1. tetragonal intermetallic VMo3 [P4/mmm, #123]: HSE06 B0 272 GPa
2. tetragonal intermetallic CrNi2Pd [P4/mmm, #123]: PBEsol density of states within about 0.2 eV of the Fermi energy 1.174 states/eV per atom, Fermi velocity averaged over the Fermi surface 2.245 10⁵ m/s, spin polarization near EF 76.00 %, VRH shear modulus G 105.2 GPa, aggregate Young's modulus Y (VRH) 270.6 GPa, C11 302.2 GPa